First-principles data

* InGaSe2, isolated sheet, strained -1.5% along both in-plane axes: rev-vdW-DF2 (remark: doubtful) electron affinity 4.65 eV